Y₃Ag₂Si₄ [C2/m, #12], Sb_Si center (next to 2 Ag and 1 Si), 1 of 12 replaced by r²SCAN → lattice constant a 10.80 Å, lattice constant b 4.274 Å, lattice constant c 8.265 Å, mean distance from the doped site to its 3 nearest neighbours 2.609 Å, change in volume per atom 1.920 %
lacroixite (NaAlPO₄F), As_P center, 1 of 4 replaced by HSE06 → lattice constant a 6.488 Å, lattice constant b 8.296 Å, lattice constant c 6.950 Å, mean distance from the doped site to its 4 nearest neighbours 1.677 Å, change in volume per atom 2.001 %
CaSc2O4 [I41/amd], S substituting for O, 1 in 16 by HSE06 → lattice constant a 6.479 Å, lattice constant c 9.173 Å, mean distance from the doped site to its 4 nearest neighbours 2.540 Å, change in volume per atom 2.732 %
Pd₅Sn₂ [C2/c, #15] by r²SCAN → lattice constant a 8.657 Å, lattice constant b 12.58 Å, lattice constant c 5.696 Å
ordered Mg₀.₅Cd₀.₂₅Zn₀.₂₅O [P-4m2, #115], Ga_Zn center, 1 of 8 replaced by r²SCAN → lattice constant a 3.305 Å, lattice constant c 9.406 Å, mean distance from the doped site to its 4 nearest neighbours 1.876 Å, change in volume per atom 0.247 %
Co₂FeSi [Fm-3m, #225], Li_Co center, 1 of 16 replaced by PBEsol → lattice constant a 5.549 Å, mean distance from the doped site to its 8 nearest neighbours 2.412 Å, change in volume per atom -0.053 %
L12 NbRh₃, Pd_Rh center, with 4.17% palladium by r²SCAN → lattice constant a 3.872 Å, mean distance from the doped site to its 12 nearest neighbours 2.752 Å, change in volume per atom 0.219 %
BaCoF₆ [R-3m, #166] by r²SCAN → lattice constant a 7.385 Å, lattice constant c 7.114 Å
NbS (niobium monosulfide) [P-3m1, #164], Sn_Nb center, 1 of 18 replaced by r²SCAN → lattice constant a 3.336 Å, lattice constant c 6.684 Å, mean distance from the doped site to its 6 nearest neighbours 2.705 Å, change in volume per atom 3.194 %
YbCu₂ [P6₃/mmc, #194] by r²SCAN (remark: doubtful) → lattice constant a 5.174 Å
YBiO₄ [P2/c, #13] by r²SCAN → lattice constant a 5.253 Å, lattice constant b 5.510 Å, lattice constant c 5.468 Å
Pd₂TeSe₆ [P-31m, #162] by r²SCAN → lattice constant a 6.637 Å, lattice constant c 5.178 Å
In₃Al₄P₂As₅ [Cm, #8] by r²SCAN → lattice constant a 17.87 Å, lattice constant b 4.102 Å, lattice constant c 10.04 Å
CN [Pnnm, #58], Cl_N center, 1 of 16 replaced by HSE06 → lattice constant a 4.049 Å, lattice constant b 5.621 Å, lattice constant c 2.365 Å, mean distance from the doped site to its 3 nearest neighbours 1.967 Å, change in volume per atom 10.49 %
MnCoPtAl [F-43m, #216] by r²SCAN → lattice constant a 5.961 Å, density 10.53 g/cm³, mean distance to the nearest neighbour 2.581 Å, shortest distance between two atoms 2.581 Å
ordered PbSe₀.₃₇₅Te₀.₆₂₅ [P2/m, #10] by r²SCAN → lattice constant a 9.040 Å, lattice constant b 6.437 Å, lattice constant c 10.10 Å
BaAg₂Bi₂ [P-1, #2], Pb_Ag center (6-fold site), 1 of 12 replaced by r²SCAN → lattice constant a 4.965 Å, lattice constant b 4.984 Å, lattice constant c 12.16 Å, mean distance from the doped site to its 6 nearest neighbours 3.231 Å, change in volume per atom 2.220 %
TaN (tantalum nitride) [P-62m, #189] by r²SCAN → lattice constant a 5.201 Å, lattice constant c 2.909 Å; vs measured: a = 5.191, c = 2.906 Å (ε, hexagonal)
Ti₄AuZnC₂ [P-6m2, #187] by r²SCAN → lattice constant a 3.053 Å, lattice constant c 13.63 Å, density 7.211 g/cm³, mean distance to the nearest neighbour 2.296 Å, shortest distance between two atoms 2.107 Å
Mg5La2Sc [I4/mmm] by r²SCAN → lattice constant a 5.094 Å, lattice constant c 16.50 Å, density 3.445 g/cm³, mean distance to the nearest neighbour 3.167 Å, shortest distance between two atoms 3.096 Å
CuAu-ordered copper aluminum diselenide, Ni_Cu center, 1 of 8 replaced by r2SCAN+D3(BJ) → lattice constant a 3.845 Å, lattice constant c 5.672 Å, mean distance from the doped site to its 8 nearest neighbours 2.554 Å, change in volume per atom -0.591 %
cubic BaNbO₃, Yb_Ba center, 1 of 8 replaced by PBEsol → lattice constant a 4.064 Å, change in volume per atom -0.634 %
Ta₅AlSi₂ [I4/mcm, #140], Ge_Si center, with 6.25% germanium by r²SCAN → lattice constant a 6.602 Å, lattice constant c 11.91 Å, mean distance from the doped site to its 9 nearest neighbours 2.623 Å, change in volume per atom 0.188 %
Sc₂Mo₂C₃ [C2/m, #12] by r²SCAN → lattice constant a 10.98 Å, lattice constant b 3.202 Å, lattice constant c 5.478 Å, density 5.768 g/cm³, mean distance to the nearest neighbour 2.125 Å, β of the conventional cell 108.2 °